Simulation summary

When TaRu2 (space group Pnma) is calculated with r2SCAN, the theoretical density is 14.11 g/cm^3, the E$_{hull}$ (compound itself excluded from the hull) is 41 meV per atom, the E$_{coh}$ is 7.17 eV/atom and the N(E$_F$) is 0.62 per eV per atom.
We ran r2SCAN on Cu$_3$AgP$_8$ (space group No. 1) and found that its modulus of rigidity (G) is 36.6 GPa and its Young's modulus (Y) is 93.9 GPa.
When Na$_5$VS$_4$ (space group No. 61) is calculated with HSE06 (remark: the magnetic order is undecided), the total magnetic moment per atom is 0.2 μB per atom.
We ran rev-vdW-DF2 on NaLa2BiSeS (space group R3m) and found that its average volume per atom is 32 Å^3/atom.
We ran r2SCAN on ScAlO$_3$ (space group No. 12) and found that its electronic contribution to the dielectric constant from r2SCAN is 3.51.
We ran r2SCAN, with independent particles on Re3ON (space group P-3m1) and found that its thin-film extinction coefficient (k) at λ = 365 nm is 2.39 and its film RI at 365 nm is 3.88.
We ran Boltzmann equation in PET-MAD, on a structure that the potential relaxed and DFT didn't on GaGeP (space group No. 160) (temperature: 300) and found that its ratio of coherences' conductivity κ$_C$ to total lattice thermal conductivity at 300 K (Boltzmann equation, machine-learned force field) is 0.00 %, its fractional four-phonon scattering rate Γ$_4$/Γ$_{tot}$ of heat-carrying phonons at 300 K from the Boltzmann transport equation (BTE) using an ML interatomic potential is 10.0 %, its MFP below which phonons contribute 50% of κ$_{lat}$ at 300 K (ML potential, BTE) is 379.0 nm, its lattice thermal conductivity κ$_a$ at 300 K (Boltzmann transport, ML potential) is 46.25 W/(m K), its phononic thermal conductivity κ$_{ph}$ parallel to the crystallographic b axis at 300 K from the BTE with a machine learning potential (MLP) is 46.25 W/(m K) and its phonon thermal conductivity along the c axis at 300 K from the BTE with an ML potential is 35.90 W/(m K).
When Ta$_2$ReMn (space group No. 225) is calculated with r2SCAN, the theoretical density is 16.38 g/cm^3, the E$_{hull}$ (compound itself excluded from the hull) is 29 meV per atom, the E$_{coh}$ is 6.96 eV/atom and the N(E$_F$) is 0.22 per eV per atom.
We ran derived from HSE06 and from r2SCAN's bands fitted to HSE06's (with spin-orbit coupling) on B$_2$O$_3$ (space group No. 61) (temperature: 300, bands: hse06, carriers: electrons, doping: 19) and found that its calculated band gap with SOC is 10.45 eV. As measured, B2O3 (phase not stated) has a band gap of 9.0 eV.
We ran HSE06 with spin-orbit coupling where it matters, at 300 K on SrPdO$_3$ (space group No. 62) (carriers: electrons) and found that its electron density-of-states effective mass (HSE06) is 3.65 m0.
We ran HSE06 with spin-orbit coupling where it matters, at 300 K on ZnSnO$_2$ (space group No. 31) and found that its electron density-of-states effective mass (HSE06) is 1.00 m0.
We ran HSE06 on Zn$_2$PtO$_3$ (space group No. 115) and found that its calculated E$_g$^dir is 1.76 eV.